Computed values

Co$_{2}$PdNi$_{2}$ (I4mm, #107) / vdW-DF-cx / calculated energy gap 0.0 eV
MgSnO$_{3}$, slab model of the (0001) surface, thickness ~10 Å, Ca replacing the outermost Mg atoms / HSEsol / calculated energy gap 3.8 eV
ZrS, slab model of the (10-10) surface, thickness ~12 Å, N replacing the outermost S atoms / r2SCAN / calculated energy gap 0.0 eV
RePtS$_{2}$Te$_{2}$ (Imm2, #44) / PBE / calculated energy gap 0.0 eV